free pair of neutral fluorine and argon atoms, lowest-energy electronic solution found, vs. two non-interacting atoms
functional: scalar-relativistic MP2
remark: not checked against measurements
pair potential V(r) at r = 1.4 Å: 6.086 eV
pair potential V(r) at r = 1.5 Å: 4.112 eV
pair potential V(r) at r = 1.6 Å: 2.774 eV
pair potential V(r) at r = 1.8 Å: 1.320 eV
pair potential V(r) at r = 2 Å: 0.624 eV
pair potential V(r) at r = 2.2 Å: 0.273 eV

an isolated pair of neutral Sr and Cs atoms, lowest electronic state found, relative to the separate atoms
functional: scalar-relativistic ωB97M-V
remark: not checked against measurements
pair potential V(r) at r = 2.4 Å: 4.265 eV
pair potential V(r) at r = 2.6 Å: 2.758 eV
pair potential V(r) at r = 2.8 Å: 1.908 eV
pair potential V(r) at r = 3 Å: 1.397 eV
pair potential V(r) at r = 3.25 Å: 0.999 eV
pair potential V(r) at r = 3.5 Å: 0.577 eV

an isolated pair of neutral Ne and La atoms, lowest electronic state found, relative to the separate atoms
functional: scalar-relativistic r²SCAN
remark: not checked against measurements; r2SCAN's free La atom has a configuration that isn't the lowest in CCSD(T)
pair potential V(r) at r = 0.9 Å: 138.5 eV
pair potential V(r) at r = 1 Å: 87.35 eV
pair potential V(r) at r = 1.1 Å: 57.23 eV
pair potential V(r) at r = 1.2 Å: 38.87 eV
pair potential V(r) at r = 1.3 Å: 27.04 eV
pair potential V(r) at r = 1.4 Å: 18.97 eV

free pair of neutral sodium and vanadium atoms, lowest-energy electronic solution found, vs. two non-interacting atoms
functional: scalar-relativistic PBE0
remark: not checked against measurements
pair potential V(r) at r = 0.45 Å: 764.4 eV
pair potential V(r) at r = 0.5 Å: 552.6 eV
pair potential V(r) at r = 0.6 Å: 309.8 eV
pair potential V(r) at r = 0.7 Å: 190.4 eV
pair potential V(r) at r = 0.8 Å: 126.0 eV
pair potential V(r) at r = 0.9 Å: 86.24 eV

free pair of neutral iron and selenium atoms, lowest-energy electronic solution found, vs. two non-interacting atoms
functional: scalar-relativistic LDA
remark: not checked against measurements
pair potential V(r) at r = 0.6 Å: 784.9 eV
pair potential V(r) at r = 0.7 Å: 463.1 eV
pair potential V(r) at r = 0.8 Å: 276.2 eV
pair potential V(r) at r = 0.9 Å: 165.1 eV
pair potential V(r) at r = 1 Å: 97.96 eV
pair potential V(r) at r = 1.1 Å: 59.23 eV

free pair of neutral gallium and mercury atoms, lowest-energy electronic solution found, vs. two non-interacting atoms
functional: scalar-relativistic CCSD(T)
remark: not checked against measurements
pair potential V(r) at r = 1.4 Å: 34.74 eV
pair potential V(r) at r = 1.5 Å: 22.45 eV
pair potential V(r) at r = 1.6 Å: 14.52 eV
pair potential V(r) at r = 1.8 Å: 5.986 eV
pair potential V(r) at r = 2 Å: 2.337 eV
pair potential V(r) at r = 2.2 Å: 0.789 eV

free pair of neutral zinc and iridium atoms, lowest-energy electronic solution found, vs. two non-interacting atoms
functional: scalar-relativistic r²SCAN
remark: not checked against measurements
pair potential V(r) at r = 0.35 Å: 8045.7 eV
pair potential V(r) at r = 0.4 Å: 5459.3 eV
pair potential V(r) at r = 0.45 Å: 3837.3 eV
pair potential V(r) at r = 0.5 Å: 2759.0 eV
pair potential V(r) at r = 0.6 Å: 1451.7 eV
pair potential V(r) at r = 0.7 Å: 790.2 eV

free pair of neutral oxygen and hafnium atoms, lowest-energy electronic solution found, vs. two non-interacting atoms
functional: scalar-relativistic MP2
remark: not checked against measurements
pair potential V(r) at r = 0.5 Å: 840.0 eV
pair potential V(r) at r = 0.6 Å: 456.8 eV
pair potential V(r) at r = 0.7 Å: 251.6 eV